First-principles data

Formula  System  Functional  Remark  Peak total electron-impact ionization cross section [Å²]
gaseous ClF3  name: chlorine trifluoride  binary-encounter-Bethe (BEB) theory on G0W0 levels//ωB97X-D3(BJ)  this method missed its lab check  6.65